Crystal, Symmetry, Method, Computed minimum direct energy gap [eV], Computed band gap in the presence of spin-orbit coupling [eV]
CsMgSiTe3, P21/c, hybrid DFT (HSE06), 2.78, 2.69